compound & symmetry & case & method & remark & result \\
\hline
FeNb2S6 & C2/m & sheet, 2 layers & HSE06 hybrid DFT & - & largest on-site spin moment 2.609 μ_B \\
Sc4IrCoNi2 & R-3m & - & DFT (PBEsol) & - & atomic volume 15.3 Å3/atom \\
GeBiSbTe4 & - & Pb substituting for Bi in a sheet, 1 in 4 & DFT-LDA & doubtful: the k-mesh, or the interpolation on it, may be too coarse & workfunction 5.36 eV \\
BaCuSi & P$\bar{6}$m2, hexagonal & (11$\bar{2}$0)-oriented surface, 8.2 Å slab & r2SCAN meta-GGA & - & calculated E$_{gap}$ 0.00 eV \\
potassium tantalate & C2/m, monoclinic & neutral v$_{\mathrm{O}}$ center (site 2 of 3), vs. pure elements, 30 atoms/cell & DFT (PBEsol) & - & E$_{form}$ 6.68 eV \\
Co$_{2}$AgAl$_{2}$ & R3m, rhombohedral & neutral Al$_{\mathrm{Ag}}$ center, 35-atom host supercell & r2SCAN+rVV10 & - & average DOS within approximately ±0.4 eV of the Fermi level 0.526 states/eV per atom; near-E$_{F}$ spin polarization -37.85 %; net magnetic moment of the simulation cell (spin only) 20.17 μ_B; largest on-site spin moment 1.701 μ_B \\
LaGa$_{2}$Si$_{2}$ & P$\bar{3}$m1, trigonal & (10$\bar{1}$1)-oriented surface, 13.0 Å slab & rev-vdW-DF2 & - & workfunction 3.93 eV \\
CaRhCoP2 & I-4m2 & neutral P-on-Rh antisite, 25-atom cell & PBEsol+DMFT & - & largest persistent d-electron local moment in the paramagnet 0.547 μ_B; highest instantaneous on-site magnetic moment of the d electrons 1.429 μ_B \\
Y$_{3}$As$_{2}$Bi & P$\bar{3}$m1, trigonal & neutral v$_{\mathrm{Bi}}$ center, 24-atom host supercell & r2SCAN meta-GGA & - & mean radial shift ⟨Δr⟩ of the defect's first neighbours (negative if inward) 0.003 angstrom; largest atomic shift in the host crystal 0.034 angstrom \\
Hf$_{4}$Ti$_{3}$CN$_{6}$ & R3m, rhombohedral & - & PET-OMAD-S (machine-learned potential) & - & incompressibility 254 GPa \\
YInI$_{6}$ & - & neutral Y$_{\mathrm{In}}$ center in a sheet, 32-atom host supercell & WC & - & IP 6.33 eV \\
Rh$_{3}$CoNi$_{3}$Al$_{7}$ & P1, triclinic & neutral Co$_{\mathrm{Ni}}$ center (next to 8 Al, 2 Co and 4 Rh), 28-atom host supercell & r2SCAN-L & - & average DOS within approximately ±0.4 eV of the Fermi level 0.480 states/eV per atom \\
tungsten digermanide & I4/mmm, tetragonal & Ag$_{\mathrm{W}}$ center, substitution level 1/9 & DFT (PBEsol) & - & ΔE$_{sub}$ 1.94 eV \\
NaCu$_{3}$ZrTeSeS$_{2}$ & Cm, monoclinic & - & HSE06 hybrid DFT & - & electron band mass 0.52 m₀ \\
KCrC$_{4}$H$_{4}$O$_{10}$ & C2/m, monoclinic & - & DFT (PBEsol) & - & calculated width of the largest electronic gap close to E$_{F}$ 2.149 eV; calculated occupied-unoccupied gap 2.149 eV \\
V4Pd5 & I4/mmm & (001) surface, 5.5 Å film & HISS & - & workfunction 4.29 eV \\
CsTe2O6 & Fd-3m & neutral Cs interstitial, 36-atom cell & rMS-RPBEl & - & average DOS within approximately ±0.4 eV of the Fermi level 0.098 states/eV per atom \\
fluorite-type platinum dialuminide & - & (311)-oriented surface, 10.7 Å slab & r2SCAN meta-GGA & doubtful & average DOS within approximately ±0.2 eV of the Fermi level 0.476 states/eV per atom \\
La$_{3}$Rh$_{2}$NiSn$_{3}$ & P$\bar{6}$2m, hexagonal & (10$\bar{1}$0)-oriented surface, 6.5 Å slab & DFT-LDA & - & workfunction 2.76 eV \\
FeAl & Imma & (001) surface, 12.3 Å film & r2SCAN meta-GGA & - & average DOS within approximately ±0.2 eV of the Fermi level 0.511 states/eV per atom; near-E$_{F}$ spin polarization -32.93 %; largest on-site spin moment 2.765 μ_B \\
MgGa$_{2}$Se$_{3}$Te & C2, monoclinic & - & r2SCAN meta-GGA & - & harmonic average of the effective mass of holes over crystal directions 0.503 m₀ \\
BaZnIn$_{3}$ & I4mm, tetragonal & neutral In$_{\mathrm{Ba}}$ center, 25-atom host supercell & r2SCAN meta-GGA & - & mean radial shift ⟨Δr⟩ of the defect's first neighbours (negative if inward) -0.025 angstrom; largest atomic shift in the host crystal 0.092 angstrom \\
Cs$_{2}$SeF$_{2}$Cl$_{4}$ & I4/mmm, tetragonal & S$_{\mathrm{Cl}}$ center, substitution level 1/16 & DD-r2SCANH & doubtful & calculated width of the largest electronic gap close to E$_{F}$ 3.531 eV \\
CoVO$_{4}$ & C2/m, monoclinic & Hf$_{\mathrm{V}}$ center, substitution level 1/6 & DFT (PBEsol) & - & calculated occupied-unoccupied gap 0.000 eV \\
Ni$_{3}$Au$_{2}$In$_{2}$ & R$\bar{3}$m, rhombohedral & - & HSE06 hybrid DFT & - & enthalpy of formation -0.07 eV/atom \\
KAlTe$_{2}$ & C2/c, monoclinic & - & r2SCAN meta-GGA & - & atomic volume 37.3 Å3/atom \\
ordered K$_{2}$LiAs$_{0.5}$Sb$_{0.5}$ & Amm2, orthorhombic & - & DFT (PBEsol) & - & enthalpy of formation -0.46 eV/atom \\
MgPtAgGa & F-43m & (110) surface, 4.5 Å film & r2SCAN+SOC & doubtful: it includes the strain energy of another functional's geometry & E$_{surf}$ 0.88 J/m2 \\
TaRu6Ga5 & Cmmm & (010) surface, 6.4 Å film & DFT (PBEsol) & - & E$_{surf}$ 2.05 J/m2 \\
orthorhombic europium(II) iodide & Pbca, orthorhombic & Br$_{\mathrm{I}}$ center (3-fold site), substitution level 1/16 & DFT (PBEsol) & - & ΔE$_{sub}$ -0.45 eV \\
ordered NbW$_{0.5}$Mo$_{0.5}$ & F$\bar{4}$3m, cubic & (110)-oriented surface, 6.8 Å slab & DFT-LDA & - & calculated E$_{gap}$ 0.00 eV \\
CuFeCl$_{3}$Br & P1, triclinic & Ni$_{\mathrm{Fe}}$ center, substitution level 1/4 & DFT (PBEsol) & - & net magnetic moment of the simulation cell (spin only) 2 μ_B; largest on-site spin moment 3.554 μ_B \\